Formula & Space group & System & Functional & ΔE$_{sub}$ [eV] \\
\hline
AlGa$_5$N$_3$P$_3$ & #156 & C-for-N substitution ($\mathrm{C_{N}}$) (next to 4 Ga), on 1 of 12 sublattice sites & r2SCAN & 1.25 \\
CdZn$_2$S$_3$ (cadmium zinc sulfide) & #156 & Cu-for-Cd substitution ($\mathrm{Cu_{Cd}}$), on 1 of 4 sublattice sites & r2SCAN & 1.21 \\